1. triclinic Co₂Mn₃Sn(PO₄)₆ (P1, #1), 119Sn Mössbauer spectrum: DFT-r2SCAN chemical isomer shift of tin relative to SnO₂ or CaSnO₃ -0.22 mm/s, Sn quadrupole splitting 0.27 mm/s, electric field gradient (EFG) Vzz at tin nuclei -2.91 ×10²¹ V/m², (Vxx − Vyy)/Vzz at the Sn site 0.89
2. rhombohedral Cu₂Cr₃SnS₈ (R-3m, #166), 119Sn Mössbauer spectrum: DFT-r2SCAN chemical isomer shift of tin relative to SnO₂ or CaSnO₃ 1.35 mm/s, Sn quadrupole splitting 0.06 mm/s, electric field gradient (EFG) Vzz at tin nuclei -0.76 ×10²¹ V/m², (Vxx − Vyy)/Vzz at the Sn site 0.00
3. Pd2SnP (Pnma), 119Sn Mössbauer spectrum: DFT-r2SCAN chemical isomer shift of tin relative to SnO₂ or CaSnO₃ 2.13 mm/s, Sn quadrupole splitting -1.43 mm/s, electric field gradient (EFG) Vzz at tin nuclei 15.6 ×10²¹ V/m², (Vxx − Vyy)/Vzz at the Sn site 0.83
4. monoclinic Pd₃SnSb (Cm, #8), 119Sn Mössbauer spectrum: DFT-r2SCAN chemical isomer shift of tin relative to SnO₂ or CaSnO₃ 1.84 mm/s, Sn quadrupole splitting -2.45 mm/s, electric field gradient (EFG) Vzz at tin nuclei 29.4 ×10²¹ V/m², (Vxx − Vyy)/Vzz at the Sn site 0.15
5. tetragonal TaSn₂ (I4/mcm, #140), 119Sn Mössbauer spectrum: DFT-r2SCAN chemical isomer shift of tin relative to SnO₂ or CaSnO₃ 2.02 mm/s, Sn quadrupole splitting 2.05 mm/s, electric field gradient (EFG) Vzz at tin nuclei -24.4 ×10²¹ V/m², (Vxx − Vyy)/Vzz at the Sn site 0.28
6. hexagonal NiSn (P6₃/mmc, #194), 119Sn Mössbauer spectrum: DFT-r2SCAN chemical isomer shift of tin relative to SnO₂ or CaSnO₃ 1.85 mm/s, Sn quadrupole splitting -0.75 mm/s, electric field gradient (EFG) Vzz at tin nuclei 9.07 ×10²¹ V/m², (Vxx − Vyy)/Vzz at the Sn site 0.00
7. monoclinic MgSn(SO₄)₂ (C2/m, #12), 119Sn Mössbauer spectrum: DFT-r2SCAN chemical isomer shift of tin relative to SnO₂ or CaSnO₃ 4.68 mm/s, Sn quadrupole splitting 0.56 mm/s, electric field gradient (EFG) Vzz at tin nuclei -6.72 ×10²¹ V/m², (Vxx − Vyy)/Vzz at the Sn site 0.12
8. PtSnGe (F-43m), 119Sn Mössbauer spectrum: DFT-r2SCAN chemical isomer shift of tin relative to SnO₂ or CaSnO₃ 1.97 mm/s, Sn quadrupole splitting 0.00 mm/s
9. monoclinic Ba₂SrSn₂Sb₄ (C2/m, #12), 119Sn Mössbauer spectrum: r²SCAN+rVV10 chemical isomer shift of tin relative to SnO₂ or CaSnO₃ 2.71 mm/s, Sn quadrupole splitting 0.98 mm/s, electric field gradient (EFG) Vzz at tin nuclei -11.4 ×10²¹ V/m², (Vxx − Vyy)/Vzz at the Sn site 0.51
10. GdCdSn2 (P4/mmm), 119Sn Mössbauer spectrum: DFT-r2SCAN chemical isomer shift of tin relative to SnO₂ or CaSnO₃ 2.35 mm/s, Sn quadrupole splitting -1.64 mm/s, electric field gradient (EFG) Vzz at tin nuclei 19.2 ×10²¹ V/m², (Vxx − Vyy)/Vzz at the Sn site 0.43
11. monoclinic Mn₅SnO₁₂ (C2/m, #12), 119Sn Mössbauer spectrum: r²SCAN+rVV10 chemical isomer shift of tin relative to SnO₂ or CaSnO₃ 0.29 mm/s, Sn quadrupole splitting -0.95 mm/s, electric field gradient (EFG) Vzz at tin nuclei 11.4 ×10²¹ V/m², (Vxx − Vyy)/Vzz at the Sn site 0.00
12. tetragonal La₂Ni₄SnSb₃ (P-4m2, #115), 119Sn Mössbauer spectrum: DFT-r2SCAN chemical isomer shift of tin relative to SnO₂ or CaSnO₃ 1.87 mm/s, Sn quadrupole splitting 1.52 mm/s, electric field gradient (EFG) Vzz at tin nuclei -18.3 ×10²¹ V/m², (Vxx − Vyy)/Vzz at the Sn site 0.00
13. orthorhombic CuSn (Cmcm, #63), 119Sn Mössbauer spectrum: DFT-r2SCAN chemical isomer shift of tin relative to SnO₂ or CaSnO₃ 2.27 mm/s, Sn quadrupole splitting -0.42 mm/s, electric field gradient (EFG) Vzz at tin nuclei 4.58 ×10²¹ V/m², (Vxx − Vyy)/Vzz at the Sn site 0.79
14. orthorhombic La₂Ga₂Sn (Cmcm, #63), 119Sn Mössbauer spectrum: DFT-r2SCAN chemical isomer shift of tin relative to SnO₂ or CaSnO₃ 1.86 mm/s, Sn quadrupole splitting 0.94 mm/s, electric field gradient (EFG) Vzz at tin nuclei -10.9 ×10²¹ V/m², (Vxx − Vyy)/Vzz at the Sn site 0.50
15. hexagonal NdRhSn (P-62m, #189), 119Sn Mössbauer spectrum: DFT-r2SCAN chemical isomer shift of tin relative to SnO₂ or CaSnO₃ 1.74 mm/s, Sn quadrupole splitting 0.75 mm/s, electric field gradient (EFG) Vzz at tin nuclei -8.16 ×10²¹ V/m², (Vxx − Vyy)/Vzz at the Sn site 0.84
16. tetragonal SrAu₆Sn₂ (P4/mmm, #123), 119Sn Mössbauer spectrum: DFT-r2SCAN chemical isomer shift of tin relative to SnO₂ or CaSnO₃ 1.75 mm/s, Sn quadrupole splitting -0.53 mm/s, electric field gradient (EFG) Vzz at tin nuclei 6.43 ×10²¹ V/m², (Vxx − Vyy)/Vzz at the Sn site 0.00
17. monoclinic In₂SnSbTe₄ (P2/m, #10), 119Sn Mössbauer spectrum: r²SCAN+rVV10 chemical isomer shift of tin relative to SnO₂ or CaSnO₃ 3.36 mm/s, Sn quadrupole splitting 0.03 mm/s
18. tetragonal SnRuSbO₆ (P4₂nm, #102), 119Sn Mössbauer spectrum: DFT-r2SCAN chemical isomer shift of tin relative to SnO₂ or CaSnO₃ 0.20 mm/s, Sn quadrupole splitting -0.51 mm/s, electric field gradient (EFG) Vzz at tin nuclei 5.89 ×10²¹ V/m², (Vxx − Vyy)/Vzz at the Sn site 0.45
19. tetragonal MgZr₂Sn (P4/mmm, #123), 119Sn Mössbauer spectrum: DFT-r2SCAN chemical isomer shift of tin relative to SnO₂ or CaSnO₃ 1.57 mm/s, Sn quadrupole splitting 0.71 mm/s, electric field gradient (EFG) Vzz at tin nuclei -8.57 ×10²¹ V/m², (Vxx − Vyy)/Vzz at the Sn site 0.00
20. tetragonal Ca₂Ir₄SnGe₃ (P-4m2, #115), 119Sn Mössbauer spectrum: DFT-r2SCAN chemical isomer shift of tin relative to SnO₂ or CaSnO₃ 1.53 mm/s, Sn quadrupole splitting 0.91 mm/s, electric field gradient (EFG) Vzz at tin nuclei -11.0 ×10²¹ V/m², (Vxx − Vyy)/Vzz at the Sn site 0.00
21. rhombohedral In₂SnBr₆ (R3, #146), 119Sn Mössbauer spectrum: r²SCAN+rVV10 chemical isomer shift of tin relative to SnO₂ or CaSnO₃ 3.93 mm/s, Sn quadrupole splitting 0.67 mm/s, electric field gradient (EFG) Vzz at tin nuclei -8.10 ×10²¹ V/m², (Vxx − Vyy)/Vzz at the Sn site 0.00
22. monoclinic In₇Ga₂Sn₂ (C2/m, #12), 119Sn Mössbauer spectrum: DFT-r2SCAN chemical isomer shift of tin relative to SnO₂ or CaSnO₃ 2.72 mm/s, Sn quadrupole splitting -0.46 mm/s, electric field gradient (EFG) Vzz at tin nuclei 5.50 ×10²¹ V/m², (Vxx − Vyy)/Vzz at the Sn site 0.04
23. rhombohedral Li₂NiSn₃O₈ (R-3m, #166), 119Sn Mössbauer spectrum: DFT-r2SCAN chemical isomer shift of tin relative to SnO₂ or CaSnO₃ 0.30 mm/s, Sn quadrupole splitting -0.92 mm/s, electric field gradient (EFG) Vzz at tin nuclei 10.8 ×10²¹ V/m², (Vxx − Vyy)/Vzz at the Sn site 0.45
24. trigonal AgCrSnCl₆ (P312, #149), 119Sn Mössbauer spectrum: r²SCAN+rVV10 chemical isomer shift of tin relative to SnO₂ or CaSnO₃ 4.27 mm/s, Sn quadrupole splitting 0.05 mm/s, electric field gradient (EFG) Vzz at tin nuclei -0.61 ×10²¹ V/m², (Vxx − Vyy)/Vzz at the Sn site 0.00
25. Ag3Au7Sn2 (P2/m), 119Sn Mössbauer spectrum: DFT-r2SCAN chemical isomer shift of tin relative to SnO₂ or CaSnO₃ 2.09 mm/s, Sn quadrupole splitting 0.59 mm/s, electric field gradient (EFG) Vzz at tin nuclei -7.01 ×10²¹ V/m², (Vxx − Vyy)/Vzz at the Sn site 0.22
26. orthorhombic CuScSnSe₃ (Cmcm, #63), 119Sn Mössbauer spectrum: DFT-r2SCAN chemical isomer shift of tin relative to SnO₂ or CaSnO₃ 3.94 mm/s, Sn quadrupole splitting 0.30 mm/s, electric field gradient (EFG) Vzz at tin nuclei -3.56 ×10²¹ V/m², (Vxx − Vyy)/Vzz at the Sn site 0.35
27. orthorhombic Ag₅Ga₂Sn (Immm, #71), 119Sn Mössbauer spectrum: DFT-r2SCAN chemical isomer shift of tin relative to SnO₂ or CaSnO₃ 2.81 mm/s, Sn quadrupole splitting -0.10 mm/s, electric field gradient (EFG) Vzz at tin nuclei 1.10 ×10²¹ V/m², (Vxx − Vyy)/Vzz at the Sn site 0.60
28. tetragonal La₆Fe₁₃Sn (I4/mcm, #140), 119Sn Mössbauer spectrum: DFT-r2SCAN chemical isomer shift of tin relative to SnO₂ or CaSnO₃ 1.82 mm/s, Sn quadrupole splitting 0.26 mm/s, electric field gradient (EFG) Vzz at tin nuclei -3.16 ×10²¹ V/m², (Vxx − Vyy)/Vzz at the Sn site 0.00
29. cubic CaZn₃Sn₄O₁₂ (Im-3, #204), 119Sn Mössbauer spectrum: DFT-r2SCAN chemical isomer shift of tin relative to SnO₂ or CaSnO₃ 0.04 mm/s, Sn quadrupole splitting 0.08 mm/s, electric field gradient (EFG) Vzz at tin nuclei -0.92 ×10²¹ V/m², (Vxx − Vyy)/Vzz at the Sn site 0.00
30. cubic BaPt₄Sn₁₂ (Im-3, #204), 119Sn Mössbauer spectrum: DFT-r2SCAN chemical isomer shift of tin relative to SnO₂ or CaSnO₃ 2.17 mm/s, Sn quadrupole splitting -0.93 mm/s, electric field gradient (EFG) Vzz at tin nuclei 10.6 ×10²¹ V/m², (Vxx − Vyy)/Vzz at the Sn site 0.62
31. triclinic La₃CoSn (P-1, #2), 119Sn Mössbauer spectrum: DFT-r2SCAN chemical isomer shift of tin relative to SnO₂ or CaSnO₃ 1.83 mm/s, Sn quadrupole splitting -0.56 mm/s, electric field gradient (EFG) Vzz at tin nuclei 6.10 ×10²¹ V/m², (Vxx − Vyy)/Vzz at the Sn site 0.84
32. hexagonal CeNiSn (P6₃/mmc, #194), 119Sn Mössbauer spectrum: DFT-r2SCAN chemical isomer shift of tin relative to SnO₂ or CaSnO₃ 1.83 mm/s, Sn quadrupole splitting -1.31 mm/s, electric field gradient (EFG) Vzz at tin nuclei 15.8 ×10²¹ V/m², (Vxx − Vyy)/Vzz at the Sn site 0.00